Crystal	Case	Method	Shortest adsorbate–surface O–Co distance [Å]	Shortest adsorbate–surface C–Co distance [Å]	Largest-magnitude change in C-O bond length on adsorption (signed) [Å]	Largest-magnitude change in C-H bond length on adsorption (signed) [Å]
adsorbed HCHO on bare Co(0001)	molecular adsorption, coverage 1.19 nm⁻²	r²SCAN+rVV10	2.00	1.97	0.173	-0.021